With hybrid DFT (HSE06), we obtain for a nitrogen–vacancy defect pair (N$_{\mathrm{P}}$–V$_{\mathrm{P}}$) in zincblende InP (charge 0, spin 1/2, about C1 symmetry, nucleus: P with 4 In at 2.54 to 2.64 Å, 2.64 Å from the atom with the most spin, mean of 2 alike) (remark: this charge is never the stable one; the isotropic part lacks core polarization) a principal ³¹P hyperfine value (smallest in size) of 155 MHz, a principal ³¹P hyperfine value (middle in size) of 157 MHz and a principal ³¹P hyperfine value (largest in size) of 217 MHz.